[PBEsol] BaSrLa2F10 [I4/mmm] (remark: doubtful: the cell and its end members may not have kept one structure): mixing enthalpy with respect to P4/mmm BaLaF5 and P4/mmm SrLaF5 = 2.747 meV per atom